DFT results

Within GW (G₀W₀@PBEsol), InGaPAs (P3m1) is found to have a calculated smallest direct gap of 0.990 eV.